SSb2Sn2Te4 in P-3m1
functional: DFT-r2SCAN
enthalpy of formation: -0.21 eV/atom

La3SnO6 in R-3
functional: DFT-HSE06
theoretical minimum direct band gap: 3.39 eV
theoretical electronic band gap Eg with SOC included: 3.25 eV